When an N atom (in C16H40N4Ta, which has no bond to the surface; bonded to C and Ta) of reacted Ta(NtBu)(NEt2)3 (turned into C16H40N4Ta (with H from the slab, with no bond to the surface)) on β-Si3N4(0001) slab terminated by 6.0 OH and 6.0 NH per square nanometer of surface (adsorbed at an areal density of 0.67/nm²) is calculated with r2SCAN+rVV10 (remark: the surface is metastable, as it has a lower form; other products may be lower), the bond distance R(N–C) is 1.44 Å, the bond distance R(N–Ta) is 1.77 Å and the height above the topmost non-hydrogen atom of the adsorbate-free surface is 5.3 Å.

When the dissociation of adsorbed SiH4 into adsorbed SiH3 and H on O-precovered Ru(10-15) (8.9 O atoms per nm²) (surface cell area 1.35 nm²) is calculated with harmonic transition-state theory on rev-vdW-DF2 (remark: this method missed its lab check on clean surfaces' barriers; the layer rearranges into a higher form than its reference, and a lower one may exist; it may split as it lands; the search may have missed a lower arrangement of the layer; the saddle is mainly another motion than the bond's breaking), the log10 of the forward rate coefficient in s⁻¹ at 200 °C is 9.6, the log10 of the forward rate coefficient in s⁻¹ at 300 °C is 10.1 and the log10 of the forward rate coefficient in s⁻¹ at 400 °C is 10.4.

When a single Mn adatom on Ir(111) under 3% of biaxial compression is calculated with r2SCAN+rVV10, the minimum adatom–Ir distance at the TS of the lowest-barrier hop is 2.46 Å, the Δz from the clean surface's topmost atom, at the saddle point of the hop with the lowest activation energy is 2.07 Å, the Bader charge at the saddle point of the lowest-barrier hop is 0.84 e and the size of the adatom's Hirshfeld spin moment at the activated state of the easiest hop is 4.51 Bohr magnetons.

We ran RPBE//rev-vdW-DF2 on the reaction Ru(acac)2(CO)2* → Ru(acac)(CO)2* + acac* on Al-terminated RuAl(100) precovered with 1.9 acac per nm² (1.61 nm² cell, acac: acetylacetonate) (remark: the barrier may be far too high, as the path may not begin at the reactant's lowest pose; any barrier to entering the layer is left out) and found that its transition-state energy relative to the gas-phase reactant is 0.85 eV.

When an O atom (bonded to 1 In and 3 Zn; 3.19 Å from the defect) at an O vacancy holding one H (charge -1; as H on metal; the missing O was bonded to 2 In and 2 Zn; nearest metals Zn at 1.9 Å, In at 2.1 Å, In at 2.3 Å, Zn at 2.7 Å and Zn at 3.2 Å) in amorphous In-Zn mixed oxide with a molar In-to-Zn ratio of 1:2 is calculated with r²SCAN (remark: not checked against measurements; a learned potential made the glass; it may ionize in a larger cell; metals trap two of the electrons, and in HSE06 such forms are almost never as stable as charge +1; without the cell's charged background, about 0.2 eV higher per unit of positive charge; with the core hole its sign may differ), the initial-state O 1s core-level shift (CLS) from the mean O binding energy in the defect-free film is 0.09 eV and the O 1s BE shift (initial state only, same atom, defective minus pristine) is 0.17 eV.

When an O atom (bonded to 2 Si at 1.65 to 1.66 Å with an angle of 131°; 0.7 Å from the defect's centre; 3.3 Å into the amorphous Si2N2O from the interface) at an N vacancy (charge 0; spin moment 1 μB; 2.7 Å into the amorphous Si2N2O from the interface) in a stack of Si2N2O on Si(001) is calculated with PBEsol ΔSCF on HSE06 geometries (remark: atoms' shifts narrowly missed their lab check; one small model of the interface; the mean of any spin-split line; atoms move off their sites), the XPS binding-energy shift of O 1s from the same atom's defect-free value is 0.13 eV.

We ran LAK on r2SCAN geometries on an O atom (neighbours Zn at 2.02 Å (which has 3 O), Zn at 2.05 Å (4 O), Zn at 2.08 Å (4 O), Zn at 2.11 Å (4 O), Zn at 2.17 Å (4 O); 2.75 Å from the defect) at an O vacancy (charge 0; the missing O was bonded to 4 Zn; nearest metals Zn at 1.7 Å, Zn at 1.8 Å, Zn at 1.9 Å, Zn at 2.1 Å and Zn at 3.2 Å) in amorphous In-Zn mixed oxide with a molar In-to-Zn ratio of 1:5 (remark: such values missed their lab check; a learned potential made the glass; it may ionize in a larger cell) and found that its electric quadrupole coupling constant C_Q of the O-17 nucleus is 2.06 MHz and its asymmetry ηQ of the quadrupole coupling tensor is 0.38.

When a surface Co atom (bonded to 9 Co, and to N of the adsorbate; 0.2 Å above the adsorbate-free surface's top heavy atom) beside intact adsorbed N2 on bare (0001)-oriented cobalt surface (adsorbed at an areal density of 1.19/nm²) is calculated with PBEsol ΔSCF on r2SCAN+rVV10 geometries (remark: its calibration, in a metal, may not carry over; about the mean of a spin-split line), the Co 2p3/2 BE (vs. EF, one-point calibration to experiment) is 778.37 eV.